When the reaction O-H* + MoCl5 → O-MoCl4* + HCl at a full inhibitor layer of (dimethylamino)trimethylsilane (bound by SiMe3(NMe2) + H* → SiC3H9* + C2H7N; 2.3 per nm²), less one molecule per cell, on hydroxylated rutile SnO2(110), with 4.7 terminal OH and 4.7 bridging OH per nm² (1.29 nm² cell, gas at 10 Pa) is calculated with transition-state theory on optB88-vdW//r2SCAN+rVV10 (remark: not checked against measurements; sensitive to the slab's thickness; with estimated vibrations), the Arrhenius activation energy of the surface reaction starting from the adsorbed state at 400 °C is 0.86 eV, the log10 of the first-order rate constant for reaction of the adsorbed species, in s⁻¹, at 400 °C is 6.7, the log10 of the rate constant of the reverse reaction in s⁻¹ at 400 °C is 5.2, the log10 k_des (k_des in s⁻¹) for the gaseous product at 400 °C is 13.0 and the log10 of the reaction probability at 400 °C is -0.3. We ran r2SCAN+rVV10 on the reaction Ru(tmm)(CO)3 → RuC6H6O2* + CO* (Ru(tmm)(CO)3 = tricarbonyl(trimethylenemethane)ruthenium) at a full inhibitor layer of (dimethylamino)trimethylsilane (bound by SiMe3(NMe2) → SiC3H9* + C2H6N*; 1.1 per nm²), less one molecule per cell, on Mo(110) with a (2×1) array of threefold-coordinated O adatoms at a coverage of 0.5 ML (1.82 nm² supercell) (remark: not checked against measurements) and found that its E(adsorbed products) − E(separated reactants) is -0.86 eV. When triethylaluminium adsorbed on a full inhibitor layer of aniline (bound by aniline → C6H6N* + ½ H2; 5.4 per nm²) on pristine Cu(111) (1.48 nm² supercell) is calculated with rev-vdW-DF2//r2SCAN+rVV10 (remark: not checked against measurements), the energy change on adsorption of the intact molecule (negative if bound) is -0.49 eV. When tricarbonyl(trimethylenemethane)ruthenium adsorbed on a full inhibitor layer of (dimethylamino)trimethylsilane (bound by SiMe3(NMe2) + H* → SiC3H9* + C2H7N; 3.1 per nm²), less one molecule per cell, on hydroxylated monoclinic HfO2(-111), with 2.3 terminal OH and 2.3 bridging OH per nm² (1.31 nm² cell) is calculated with ωB97M-V//r2SCAN+rVV10 (remark: not checked against measurements; the reference layer relaxed to a lower form), the energy change on adsorption of the intact molecule (negative if bound) is -0.71 eV. When the reaction F* + Hf(NEtMe)4 → NEtMe* + HfF(NEtMe)3 (Hf(NEtMe)4 = tetrakis(ethylmethylamido)hafnium) on F-terminated TiN(111) (a full F monolayer on the sites of the next N layer) (0.93 nm² supercell) is calculated with r2SCAN+rVV10, the length of the new N-Ti bond in the product is 2.19 Å. We ran transition-state theory on rev-vdW-DF2//r2SCAN+rVV10 on the reaction O-H* + HfCpCl3 → O-HfCl3* + CpH (HfCpCl3 = trichloro(cyclopentadienyl)hafnium) on amorphous RuO2 film on Ru(0001) bearing 3.8 OH/nm² (model of the native oxide on Ru) (surface cell area 1.57 nm², p = 10 Pa) (remark: this method missed its lab check on sticking probabilities; a structure isn't fully relaxed; includes a change of the surface's moments; its electronic state is in doubt; one patch of a glass that a learned potential made) and found that its log10(r_net / s⁻¹) per site at 150 °C, competing reactions neglected is 2.8, its log10(r_net / s⁻¹) per site at 250 °C, competing reactions neglected is 3.8, its log10(r_net / s⁻¹) per site at 350 °C, competing reactions neglected is 3.2 and its log10(r_net / s⁻¹) per site at 450 °C, competing reactions neglected is 2.6. When the reaction [C6H6N]* + Ru(tmm)(CO)3 → [C6H6N]Ru(tmm)(CO)2* + CO (Ru(tmm)(CO)3 = tricarbonyl(trimethylenemethane)ruthenium) at a full inhibitor layer of aniline (bound by aniline + OH* → C6H6N* + H2O; 2.7 per nm²), less one molecule per cell, on amorphous MoO3 surface bearing 4.1 OH groups per square nanometer, a model of the native oxide on Mo metal (surface cell area 1.46 nm², p = 10 Pa) is calculated with transition-state theory on optB88-vdW//r2SCAN+rVV10 (remark: not checked against measurements; a structure isn't fully relaxed; from a constrained structure, not a true saddle; one patch of a glass that a learned potential made; with estimated vibrations), the log10(r_net / s⁻¹) per site at 150 °C, competing reactions neglected is -15.7, the log10(r_net / s⁻¹) per site at 250 °C, competing reactions neglected is -12.6 and the log10(r_net / s⁻¹) per site at 350 °C, competing reactions neglected is -10.7. When the reaction C4H9S* + H2 → BuSH + H* at a full inhibitor layer of butanethiol (bound by BuSH → C4H9S* + H*; 5.1 per nm²) on bare C54-TiSi2(001) (1.57 nm² cell) is calculated with RPBE//r2SCAN+rVV10 (remark: r2SCAN+rVV10 missed its lab check on layers' densities and losses; the slab has a lower form), the E(adsorbed products) − E(separated reactants) is 0.58 eV, the net reaction energy with reactants and products at infinite separation is 0.25 eV and the by-product desorption energy is -0.33 eV. When tetrakis(dimethylamido)hafnium adsorbed on a full inhibitor layer of (dimethylamino)trimethylsilane (bound by SiMe3(NMe2) → SiC3H9* + C2H6N*; 1.1 per nm²), less one molecule per cell, on Ru(0001), with a quarter layer of O in hcp hollows (2×2) (1.76 nm² cell, gas at 10 Pa) is calculated with transition-state theory on rev-vdW-DF2//r2SCAN+rVV10 (remark: not checked against measurements; with estimated vibrations), the common logarithm of the fraction of sites occupied by the intact molecule at equilibrium at 250 °C, disregarding reactions is 0.0. We ran r2SCAN+rVV10 on the reaction N-H* + MoCp2H2 → N-MoH2(C5H5)* + CpH (MoCp2H2 = bis(cyclopentadienyl)dihydridomolybdenum) at a full inhibitor layer of acetic acid (bound by AcOH + NH2* → C2H3O2* + NH3; 4.3 per nm²), less one molecule per cell, on amorphous Si3N4 surface with 4.3 NH2 nm⁻² and 4.3 NH nm⁻² (1.16 nm² supercell) (remark: one patch of a glass that a learned potential made; the slab has a lower form) and found that its H–C distance between the reacting atoms in the transition state is 1.33 Å, its Mo–N distance between the reacting atoms in the transition state is 2.33 Å, its N–H distance between the reacting atoms in the transition state is 1.36 Å, its reacting Mo-C distance at the transition state, shortest of 5 is 2.22 Å and its longest of the 5 reacting Mo–C distances at the transition state is 3.11 Å. When the reaction C2H6Si* → CH3* + CH3Si* at a full inhibitor layer of dichlorodimethylsilane (bound by SiMe2Cl2 → SiC2H6* + 2 Cl*; 2.0 per nm²) on bare W(110) (1.48 nm² cell) is calculated with RPBE//r2SCAN+rVV10 (remark: r2SCAN+rVV10 missed its lab check on layers' densities and losses; other bonds change too), the energy barrier to reaction is 0.38 eV. We ran transition-state theory on r2SCAN+rVV10 on the reaction [C2H3O2]* + Mo(PhEt)2 → [C2H3O2]Mo(PhEt)* + PhEt (Mo(PhEt)2 = bis(ethylbenzene)molybdenum) at a full inhibitor layer of acetic acid (bound by AcOH + OH* → C2H3O2* + H2O; 5.4 per nm²) on amorphous Al2O3 with 7.2 OH per nm² (1.11 nm² cell, gas at 10 Pa) (remark: not checked against measurements; an unconfirmed saddle; one patch of a glass that a learned potential made; the reference layer relaxed to a lower form; the slab has a lower form; with estimated vibrations) and found that its log10(r_net / s⁻¹) per site at 150 °C, competing reactions neglected is -9.8. We ran transition-state theory on rev-vdW-DF2//r2SCAN+rVV10 on the reaction Ru(tmm)(CO)3 → C7H5O3Ru* + H* (by C-H scission; Ru(tmm)(CO)3 = tricarbonyl(trimethylenemethane)ruthenium) at a full inhibitor layer of (dimethylamino)trimethylsilane (bound by SiMe3(NMe2) → SiC5H14N* + ½ H2; 2.0 per nm²), less one molecule per cell, on pristine Rh(111) (surface cell area 0.99 nm², p = 10 Pa) (remark: not checked against measurements; assumes that the H is carried off; crowded by its periodic images; its electronic state is in doubt; r2SCAN+rVV10's magnetism here may be an artefact; with estimated vibrations) and found that its log10(r_net / s⁻¹) per site at 150 °C, competing reactions neglected is 4.2, its log10(r_net / s⁻¹) per site at 250 °C, competing reactions neglected is 4.2 and its log10(r_net / s⁻¹) per site at 350 °C, competing reactions neglected is 4.1. We ran r2SCAN+rVV10 on the reaction Mo(C6H6)(C6H6·H)* + H2 → Mo(C6H6·H)(H2)* + C6H6 (with the co-reactant's H-H bond parted) on methylated amorphous SiO2 (a model of SiOCH), with 2.8 Si-CH3 and 1.4 OH per nm², carrying the product of O-H* + Mo(C6H6)2 → O-Mo(C6H6)(C6H6·H)* (1.45 nm² cell) (remark: one patch of a glass that a learned potential made; the slab may have a lower form) and found that its d_TS(Mo–H) of the bond formed in the reaction is 2.49 Å, its Mo-C interatomic distance at the TS geometry (min. of 6 bonds broken in the reaction) is 2.28 Å, its longest molybdenum–carbon distance in the transition state among the 6 such bonds broken in the reaction is 3.04 Å, its lower limit on the imaginary-mode wavenumber at the TS is 79 1/cm and its zero-point vibrational energy (ZPVE) correction to the transition-state energy vs separated reactants is 0.08 eV. When the reaction RuCp2 → C10H9Ru* + H* (by C-H scission; RuCp2 = bis(cyclopentadienyl)ruthenium) on bare TiC(100) slab (1.21 nm² supercell) is calculated with optB88-vdW//r2SCAN+rVV10 (remark: not checked against measurements), the E(adsorbed products) − E(separated reactants), with the surface annealed is -1.28 eV. When the reaction Mo(CO)3(cht·H)* + H2 → MoH(CO)3(cht·H)* + H* (with that H on an atom that held the fragment) on amorphous WO3 with 4.1 OH per nm² (a model of tungsten's native oxide), carrying the product of O-H* + Mo(cht)(CO)3 → O-Mo(CO)3(cht·H)* (1.46 nm² supercell) is calculated with HSE06-D3(BJ)//r2SCAN+rVV10 (remark: not checked against measurements; a product has no bond to the surface, and might desorb; one patch of a glass that a learned potential made; other bonds change too; the precursor's own reaction is doubtful), the E(adsorbed products) − E(separated reactants) is -0.14 eV.